Calculations on a Si_{Ge} center in Ge1 Hf1 O4 in Cmmm (1 out of 4) with HSE06@PBE yield a calculated largest eigenvalue gap in the neighborhood of the Fermi level of 3.221 eV and a calculated HOMO-LUMO energy gap ΔE_HL of 3.221 eV.
With LDA, we obtain for a V_{S}⁰ center (next to 1 Cd and 3 Mg) in Cd2 Mg1 S3 in P3m1 (simulation box of 24 atoms) a calculated largest eigenvalue gap in the neighborhood of the Fermi level of 1.728 eV and a calculated HOMO-LUMO energy gap ΔE_HL of 1.728 eV.
Calculations on B1 N1 in Fmm2 (at a (010) biaxial strain of +0.75%) with LDA yield a calculated largest eigenvalue gap in the neighborhood of the Fermi level of 3.175 eV and a calculated HOMO-LUMO energy gap ΔE_HL of 3.175 eV. In the lab, unstrained B1 N1 (hexagonal, P63/mmc) shows a band gap of 6.0 eV (direct).
Calculations on c-Hf₃N₄ with WC yield a calculated largest eigenvalue gap in the neighborhood of the Fermi level of 0.963 eV and a calculated HOMO-LUMO energy gap ΔE_HL of 0.963 eV. Measurements on it find a band gap of 1.8 eV (cubic Th3P4 type, nearly direct; spectroscopy combined with theory, soft X-ray spectroscopy).
With HSE06, we obtain for F substituting for O in anti-CdCl2-type Cs2O in R-3m (under +2% of biaxial strain in the (0001) plane, 8.33% F) (remark: doubtful: the k-mesh, or the interpolation on it, may be too coarse) a calculated largest eigenvalue gap in the neighborhood of the Fermi level of 1.038 eV and a total spin magnetic moment of the cell of 1 μB. Experimentally, Cs2O (R-3m) has a band gap of 2.0 eV (n-type).
Calculations on Al1 Ga2 N5 Sc2 in R3̄m with PBEsol yield a calculated largest eigenvalue gap in the neighborhood of the Fermi level of 1.131 eV and a calculated HOMO-LUMO energy gap ΔE_HL of 1.131 eV.
Calculations on Cu1 Mg1 P1 in Pnma with rSCAN yield a calculated largest eigenvalue gap in the neighborhood of the Fermi level of 0.262 eV and a calculated HOMO-LUMO energy gap ΔE_HL of 0.262 eV.
Calculations on a neutral Se-on-Sn antisite in a sheet of SnSe2 (36-atom cell) with HSE06 yield a calculated largest eigenvalue gap in the neighborhood of the Fermi level of 1.445 eV and a calculated HOMO-LUMO energy gap ΔE_HL of 1.445 eV.